We ran DFT (PBEsol) on CaNbNO$_{2}$ in P4mm and found that its formation enthalpy is -2.3 eV atom⁻¹. When LiMgInO3 in Imm2 is calculated with DFT-LDA (remark: doubtful: it includes the strain energy of another functional's geometry), the formation enthalpy is -2.3 eV atom⁻¹. We ran PET-OMat-S (machine-learned potential) on CaCu$_{2}$Ag$_{2}$ in I4/mmm and found that its formation enthalpy is -0.1 eV atom⁻¹. When ordered AgAlSe$_{0.5}$S$_{1.5}$ in C2 is calculated with rMS-RPBEl, the formation enthalpy is -0.7 eV atom⁻¹. We ran PET-OMAD-S (machine-learned potential) on ZrNbMo in P3m1 and found that its formation enthalpy is 0.0 eV atom⁻¹. When Ca2HfZrP4 in P2/m is calculated with PET-MAD-S 1.6 (machine-learned potential), the formation enthalpy is -1.5 eV atom⁻¹. When Ta$_{2}$CSi in Pmc2$_{1}$ is calculated with HSE06 hybrid DFT, the formation enthalpy is -0.2 eV atom⁻¹. We ran r2SCAN+rVV10 on nickel gallate in P-3m1 and found that its formation enthalpy is -1.8 eV atom⁻¹. We ran DFT (PBEsol) on HgSiS in Pmn2$_{1}$ and found that its formation enthalpy is -0.1 eV atom⁻¹. We ran MACE-MPA-0 (machine-learned potential) on ordered Ba$_{0.8}$Sr$_{0.2}$O in I4/m and found that its formation enthalpy is -2.6 eV atom⁻¹. When In$_{3}$Ti$_{3}$AlAs$_{7}$ in R3m is calculated with MACE-MPA-0 (machine-learned potential), the formation enthalpy is -0.2 eV atom⁻¹. We ran r2SCAN meta-GGA on Sr$_{2}$Pd$_{2}$FeRuGe$_{4}$ in C222 (remark: doubtful) and found that its formation enthalpy is -0.6 eV atom⁻¹. We ran LAK on Rb$_{2}$PdF$_{2}$Cl$_{2}$ in Pmm2 (remark: doubtful: it includes the strain energy of another functional's geometry) and found that its formation enthalpy is -2.1 eV atom⁻¹. We ran DFT-LDA on NaAg$_{3}$TiS$_{4}$ in P-43m (remark: doubtful: it includes the strain energy of another functional's geometry) and found that its formation enthalpy is -0.8 eV atom⁻¹. We ran PET-MAD-S 1.6 (machine-learned potential) on Zr$_{4}$TaAl in Amm2 and found that its formation enthalpy is -0.1 eV atom⁻¹. We ran PET-OMat-S (machine-learned potential) on Pt$_{9}$MgAl$_{2}$ in P-3m1 and found that its formation enthalpy is -0.7 eV atom⁻¹. When MnBeZn$_{2}$O$_{4}$ in I-42m is calculated with DFT (PBEsol), the formation enthalpy is -1.7 eV atom⁻¹. When NbMoCuAl5 in Pmm2 is calculated with TPSS (remark: doubtful: it includes the strain energy of another functional's geometry), the formation enthalpy is -0.3 eV atom⁻¹. We ran MACE-MPA-0 (machine-learned potential) on Sn2AsTe in R-3m and found that its formation enthalpy is -0.2 eV atom⁻¹. When Hf$_{3}$RuCN$_{3}$ in Pm-3m is calculated with DFT (PBEsol), the formation enthalpy is -1.1 eV atom⁻¹. We ran DFT (PBEsol) on InGa6P7 in Imm2 and found that its formation enthalpy is -0.4 eV atom⁻¹. We ran r2SCAN-L on Pd$_{3}$TeS$_{3}$Se$_{2}$ in Cm (remark: doubtful: it includes the strain energy of another functional's geometry) and found that its formation enthalpy is -0.2 eV atom⁻¹. We ran PET-MAD-S 1.6 (machine-learned potential) on Sc$_{2}$ZrN$_{2}$ in R-3m and found that its formation enthalpy is -1.7 eV atom⁻¹. When ScZrS in P4/nmm is calculated with r2SCAN meta-GGA, the formation enthalpy is -1.4 eV atom⁻¹. We ran r2SCAN+rVV10 on Rb$_{2}$CuBr$_{3}$Cl in Amm2 (remark: not the ground state) and found that its formation enthalpy is -1.5 eV atom⁻¹. When CaIrGaSi in R3m is calculated with r2SCAN meta-GGA, the formation enthalpy is -0.7 eV atom⁻¹. When Sc$_{4}$In$_{3}$N$_{7}$ in R3m is calculated with r2SCAN+SOC (remark: doubtful: it includes the strain energy of another functional's geometry), the formation enthalpy is -1.2 eV atom⁻¹. When WRu2Ir in Cmcm is calculated with DFT-LDA (remark: doubtful: it includes the strain energy of another functional's geometry), the formation enthalpy is -0.2 eV atom⁻¹. We ran MACE-MPA-0 (machine-learned potential) on ordered Cd$_{0.5}$Zn$_{0.5}$Se$_{0.75}$Te$_{0.25}$ in C2 and found that its formation enthalpy is -0.6 eV atom⁻¹. Measurements on CuO (monoclinic, C2/c) find a formation enthalpy of -155.2 kJ/mol (298 K). When CuO in P42/mmc is calculated with MACE-MPA-0 (machine-learned potential), the formation enthalpy is -0.7 eV atom⁻¹. We ran DFT-LDA on half-Heusler sodium zinc antimonide in F-43m and found that its formation enthalpy is -0.3 eV atom⁻¹. When GaBP$_{2}$ in P3m1 is calculated with WC (remark: doubtful: it includes the strain energy of another functional's geometry), the formation enthalpy is -0.2 eV atom⁻¹.